Simulation summary

Sc3TiO2N2 in P4/mmm by DFT (r2SCAN) => K0 211 GPa